Computed values

AlHCl(ads) → AlH(ads) + Cl(ads) on Al-terminated Al3Ti(110) by harmonic transition-state theory on optB88-vdW//rev-vdW-DF2 (remark: the same calculation in rev-vdW-DF2 missed its lab check on barriers) → log10 of the rate constant of the forward reaction in s⁻¹ at 200 °C 9.7, log10 of the rate constant of the forward reaction in s⁻¹ at 300 °C 10.3, log10 of the rate constant of the forward reaction in s⁻¹ at 400 °C 10.7, log10 of the backward rate constant in site⁻¹ s⁻¹ at 300 °C and unit coverages 12.3
bond cleavage in MoOCl2* yielding MoCl2* and O* on the Mo/N-terminated (001) facet of β-phase Mo2N by RPBE//rev-vdW-DF2 (remark: this method puts whole depositions too far uphill) → ΔEr (each adsorbed species calculated separately) 0.50 eV
CH3C(CH)(O)C(CH)CH2 adsorbed on Ru(10-11) by rev-vdW-DF2 → net charge of the adsorbed species by Bader analysis -1.26 e, ΔΦ (after minus before adsorption) at one adsorbate per 0.93 nm² -0.83 eV, harmonic ν_max of the adsorbate 3049 cm^-1
gas-phase reaction Sn(NEt2)2 → Sn(NEt2) + NEt2 by a collision-limit estimate on PBE0-D3(BJ) (remark: not checked against measurements) → log10 of the upper-bound first-order rate constant (s⁻¹) in the high-pressure limit at 200 °C -5.1, log10 of the upper-bound first-order rate constant (s⁻¹) in the high-pressure limit at 300 °C -0.7, log10 of the upper-bound first-order rate constant (s⁻¹) in the high-pressure limit at 400 °C 2.4
the gas-phase reaction BiMeCl2 → BiCl2 + Me by a collision-limit estimate on CCSD(T)//PBE0-D3(BJ) (remark: not checked against measurements) → log10 of the upper-bound first-order rate constant (s⁻¹) in the high-pressure limit at 200 °C -5.5, log10 of the upper-bound first-order rate constant (s⁻¹) in the high-pressure limit at 300 °C -1.4, log10 of the upper-bound first-order rate constant (s⁻¹) in the high-pressure limit at 400 °C 1.4
SiGe (space group F-43m) doped with 8.7×10²⁰ cm⁻³ B occupying 3.7% of the Si sublattice, neutral dopants arranged periodically in an ordered alloy, cell fixed to the undoped r2SCAN cell by DFT-r2SCAN (remark: the same calculation in HSE06 missed its lab check) → change in m_opt with SOC relative to without SOC (undoped host, RBA, matched hole density) 8 %
a-Si3N4 slab terminated by NH2 (4.3 nm⁻²) and NH (4.3 nm⁻²), reaction N-H* + MoCl5 → N-MoCl4* + HCl at a full inhibitor layer of 2,2,6,6-tetramethyl-3,5-heptanedione (enol) (bound by Hthd + NH2* → C11H19O2* + NH3; 1.7 per nm²), lateral cell area 1.16 nm², under 10 Pa of gas by transition-state theory on HSE06-D3(BJ)//r2SCAN+rVV10 (remark: not checked against measurements; a higher saddle may lie on the way; from a constrained structure, not a true saddle; its edge-sharing tetrahedra may be unusually reactive; its electronic state is in doubt; one patch of a glass that a learned potential made; the by-product is still bonded; the slab has a lower form; with estimated vibrations) → log10 of the site-normalised net rate (s⁻¹) at 250 °C, parallel reactions not considered -11.3, log10 of the site-normalised net rate (s⁻¹) at 400 °C, parallel reactions not considered -9.2, log10 of the site-normalised net rate (s⁻¹) at 550 °C, parallel reactions not considered -7.9
α-quartz SiO2 in P3221, F on O's site next to Ge on Si's site, charge 0, spin 1/2, about C1 symmetry, nucleus: O with 1 Si at 1.60 Å and 1 Ge at 1.75 Å, 1.75 Å from the atom with the most spin by PBEsol on HSE06 geometries → ¹⁷O hyperfine coupling (Axx + Ayy + Azz)/3 -76.4 MHz, A_dip(¹⁷O) (A∥ = A_iso + 2A_dip) -17.6 MHz, eQV_zz/h at the ¹⁷O nucleus -5.92 MHz, site spin magnetisation (Voronoi-cell integration) 0.109 electrons
Cu(111)-mediated dissociation AlH(N(CH3)3)_ad → Al(N(CH3)3)_ad + H_ad by r2SCAN+rVV10//rev-vdW-DF2 (remark: this method puts whole depositions too far uphill) → ΔEr (each adsorbed species calculated separately) -0.02 eV
carbon substituted for silicon at the Σ11 (113)[1-10] symmetrical tilt grain boundary in fluorite-structured CoSi2, replacing the most tightly squeezed silicon atom, one solute atom for every 0.94 nm² by DFT-r2SCAN (remark: not checked against measurements) → impurity segregation energy with respect to a substitutional lattice site in bulk CoSi2 (negative if bound) -1.40 eV
isolated neutral K–Ag diatomic system, lowest state identified, atoms colliding head-on, vs. initial relative kinetic energy by scalar-relativistic PBE0 (remark: not checked against measurements) → r_min(E = 1000 eV) 0.585 Å, r_min(E = 3000 eV) 0.3978 Å
one Ta atom on free-standing monolayer 1T-TiS2 with one S vacancy in the upper face, where it lands from below by r2SCAN+rVV10 (remark: the atom pulls one of the sheet's from its place) → Bader charge on the Ta atom 1.05 e, nearest-neighbour Ta–S distance 2.28 Å, nearest-neighbour Ta–Ti distance 2.82 Å